First-principles data

formula	symmetry	functional	result
In3GaAlP5	Cm	DFT (PBEsol)	orientationally averaged effective hole mass (harmonic average) 0.203 mₑ; shear modulus (VRH average) 37.88 GPa; E_VRH 97.00 GPa; polycrystalline Poisson's ratio ν (Hill average) 0.280; theoretical Vickers hardness (H_v, empirical model) 5.721 GPa
monoclinic ZnCd2Al3Bi3Te3	#8	SevenNet-0 (machine-learned potential)	enthalpy of formation -0.20 eV atom⁻¹